Simulation summary

crystal; symmetry; functional; remark; result
Pt(111)/TbZn(111) interface; -; r²SCAN+rVV10; -; "work of interfacial separation 4.81 J m-2; shortest film–substrate distance 2.49 Å; ΔΦ (film relative to the substrate) 3.27 eV"
Mg2SiO4(101) covered by AlAs(100); -; r²SCAN+rVV10 with HSE06 band edges; -; "barrier height for holes going from the film to the substrate 3.40 eV; barrier height for electrons going from the substrate to the film -1.40 eV"
TaB2(0001)/WS2(0001) Schottky contact; -; r²SCAN+rVV10 with HSE06 band edges; this method failed a lab check: a barrier's change between two metals on one substrate; "n-SBH 0.780 eV; p-SBH 0.724 eV"
MoSi2(101)/As2Se3(010) Schottky contact, lattice match 2; -; r²SCAN+rVV10 with HSE06 band edges; this method failed a lab check: a barrier's change between two metals on one substrate; "n-SBH 1.13 eV; p-SBH 0.831 eV"
Cu(110)/AlAs(110) interface, lattice match 2; -; r²SCAN+rVV10; this method failed a lab check: work of separation; work of interfacial separation 1.71 J m-2
Ag(111)/MgCl2(0001) interface; -; r²SCAN+rVV10; -; "shortest film–substrate distance 3.23 Å; interfacial dipole energy 0.716 eV"
Bi3Se4(0001)/CoSi2(111) interface; -; r²SCAN+rVV10; -; "work of interfacial separation 1.10 J m-2; shortest film–substrate distance 2.36 Å; ΔΦ (film relative to the substrate) -0.504 eV"
NdGa2(10-11)/Cu(111) interface, lattice match 2; -; r²SCAN+rVV10; -; "work of interfacial separation 2.52 J m-2; shortest film–substrate distance 2.40 Å; ΔΦ (film relative to the substrate) -1.04 eV"
Ba4Y3F17; No. 1; DFT-r2SCAN; -; bulk elastic modulus 82 GPa
Au(110)/Ag2O3(010) interface; -; r²SCAN+rVV10; -; "shortest film–substrate distance 2.09 Å; interfacial dipole energy -1.53 eV"
NASICON-type AgHf2(PO4)3; -; DFT-r2SCAN; -; "lattice mismatch strain on Si(111) (best symmetry-preserving match) 12.8 %; area of the smallest cell lattice-matched to silicon (111) to within 2% 205 Å²; ε_misfit for the best simple lattice match to Si(111) without symmetry breaking 12.8 %; epitaxial strain on Si(111) (best simple match) 12.8 %"
tetragonal BaTiO3(110)/GaAs(110) interface; -; r²SCAN+rVV10; -; "work of interfacial separation 1.16 J m-2; shortest film–substrate distance 1.95 Å; interfacial dipole energy -1.54 eV"
CaSi on InAlP2(001); -; DFT-r2SCAN; -; interfacial energy σ -0.430 J m-2
YZrN2; No. 166; DFT-r2SCAN; -; cell volume per atom 13.2 Å3/atom
InGaSb (50% In)/In0.25Al0.375Ga0.375Sb heterojunction, strained to In0.5Ga0.5Sb (001); -; HSE06 + SOC; -; "barrier height for electrons going from the first layer to the second layer 0.359 eV; barrier height for holes going from the first layer to the second layer 0.108 eV; calculated Eg(first layer) 0.241 eV; calculated Eg(second layer) 0.708 eV"
SrMnO3(100)/SrTiO3(100) interface; -; r²SCAN+rVV10; -; "work of interfacial separation 3.38 J m-2; shortest film–substrate distance 1.85 Å; interfacial dipole energy 3.30 eV"